Y₅Ga₂Sn intermetallic (Fmmm, #69) by HSE06 hybrid DFT => density of states within about 0.4 eV of the Fermi level 0.700 states/eV per atom
Ga₆Se₅S (Cm, #8) by GLLB-SC => mean electron effective mass 0.16 m_e
CaGe₂As₂ (R-3m, #166) by rVV10 => density of states within about 0.2 eV of the Fermi level 0.052 states/eV per atom, shear modulus (Hill average) 31.41 GPa, Young's modulus (Hill average) 76.22 GPa, elastic constant C11 104.5 GPa, elastic constant C12 27.90 GPa, elastic constant C13 23.37 GPa
InTeS(100) slab (Cmcm, #63), 7.8-Å-thick slab by DFT-LDA (remark: doubtful) => density of states within about 0.2 eV of the Fermi level 0.400 states/eV per atom
Ti3V2Al (Cmmm) by PET-MAD-S 1.6 (machine-learned potential) (remark: doubtful: it relaxed to a cell whose proportions differ from the given one's by over 8%) => bulk modulus 118 GPa
VCuAl intermetallic (P4/nmm, #129), point defect W_{V}, 1 out of 8 by r2SCAN meta-GGA => substitution energy 0.33 eV
aluminum antimonide AlSb, point defect Se_{Al}, 1 out of 27 by DFT (PBEsol) (remark: doubtful) => substitution energy 1.79 eV
scandium niobium cobalt antimonide ScNbCo₂Sb₂ (Pmn2₁, #31) by r2SCAN meta-GGA => formation energy -0.64 eV/atom
Cu₄Zn₅ intermetallic (I4/mmm, #139) by AM05 => density of states within about 0.2 eV of the Fermi level 0.211 states/eV per atom
Nb₂Au intermetallic (P4/nmm, #129) by DFT-LDA => density of states within about 0.2 eV of the Fermi level 0.853 states/eV per atom
SnPb₂Mg₂Se₂Te₃ (Imm2, #44) by B1WC => calculated band gap 1.23 eV
In₂Ga₂Se₅Te (Cm, #8), sheet, 1 monolayer by r²SCAN+D3(BJ) => calculated smallest direct gap 0.860 eV
Sr₂Bi₂O₂Te₃(010) slab (C2/m, #12), 8.5-Å-thick slab by r2SCAN meta-GGA => surface energy 0.49 J/m2
YMn₂PN(100) slab (Cmcm, #63), 5.4-Å-thick slab by HSE06 hybrid DFT => net magnetic moment 1.55 μB/atom
Mg₂GaPN₄ (Pmn2₁, #31), point defect Ge_{Ga}, 1 out of 4 by PBE0 => calculated widest gap near the Fermi level 1.837 eV, calculated gap between filled and empty levels 1.654 eV, net spin moment of the cell 1 μB, largest spin moment on one atom 0.158 μB
tantalum molybdenum nitride TaMoN (P4/nmm, #129) by PBEsol+DMFT => largest lasting moment of a d shell in the paramagnet 0.000 μB, largest instantaneous moment of a d shell 1.708 μB